DFT results

Formula  Space group  Method  Transverse speed of sound in a polycrystal [km/s]  Elastic Debye temperature [K]
BaSr4N2Se2  C2/m  HSE  2.126  234.8
Ta4Nb7Mo  I4/mmm  SevenNet-0 (machine-learned potential)  1.032  133.8
Sr2Mg2Ag4AlIn3  Cm  PET-MAD-S 1.6 (machine-learned potential)  1.867  215.3
ScPS2  Cm  r²SCAN  2.386  273.5
CoNi3Te8  R-3  PET-OMat-S (machine-learned potential)  2.115  252.8
Zn2BN2Cl  C2/c  GGA-PBEsol  2.785  388.6
ordered GaP0.8As0.2  I-4m2  r²SCAN  3.594  431.4
SnGeSi2O8  P2/m  GGA-PBEsol  5.086  801.4